| Formula | Case | Functional | Remark | Arrhenius activation energy Ea with the adsorbed state as initial state, T = 250 °C [eV] | Decadic logarithm of the rate coefficient in s⁻¹ for reaction out of the adsorbed state at 250 °C | log10 kr (reverse reaction, kr in s⁻¹) at 250 °C | log10 of the reaction probability per surface collision at 250 °C |
|---|---|---|---|---|---|---|---|
| a-SiO2 with an OH site density of 4.1 sites/nm² | reaction O-H* + Ru(EtCp)2 → O-Ru(EtCp)* + EtCpH (Ru(EtCp)2 = bis(ethylcyclopentadienyl)ruthenium) at a full inhibitor layer of (3-aminopropyl)triethoxysilane (bound by APTES + H* → SiC7H18NO2* + C2H6O; 1.4 per nm²), 1.45 nm² cell, gas at 10 Pa | transition-state theory on HSE06-D3(BJ)//r2SCAN+rVV10 | not checked against measurements; an unconfirmed saddle; one patch of a glass that a learned potential made; the slab has a lower form; with estimated vibrations | 2.90 | -16.8 | 6.8 | -27.6 |